First-principles data

TaSnS8 (P422) / PET-OMat-S (machine-learned potential) / bulk modulus B0 42 GPa
monoclinic Al2N7Sc5 (#12) / DFT-PBE / enthalpy of formation -1.64 eV/atom
monoclinic ordered Hf0.25Ti0.75O2 (#10), (100)-plane biaxial strain: -1.5% / DFT (LDA) / volume per atom 10.5 Å³ per atom
rhombohedral AsCsF6 (#148), constrained to the RbAsF6 lattice / DFT-PBEsol / calculated lowest direct band-gap energy E_dir 5.535 eV
tetragonal Ge2Re (#139) / PET-MAD-S 1.6 (machine-learned potential) / volume per atom 14.8 Å³ per atom
rhombohedral Hf2MoN4Ti (#160) / PET-OMAD-S (machine-learned potential) / enthalpy of formation -1.51 eV/atom
hexagonal IrRh3 (#187) / DFT (LDA) / electronic density of states at the Fermi level N(EF) 1.269 states/eV per atom
MgSO4 (Cmcm) / DFT (LDA) / enthalpy of formation -2.21 eV/atom [experiment: formation enthalpy = -1284.9 kJ/mol (298 K)]